Simulation summary

Calculations on the reaction Al* + F* + SiH4(g) → AlH* + SiH3F(g) at a top Al atom (originally bonded to 2 O and 2 F) on non-crystalline Al2O3 with 7.2 F atoms per square nanometre (lateral cell area of 1.11 nm²) with r2SCAN+rVV10 (remark: not checked against measurements; one patch of a glass that a learned potential made; the surface is metastable, as it has a lower form) yield a ligand uptake energy (negative = exothermic) of 0.66 eV.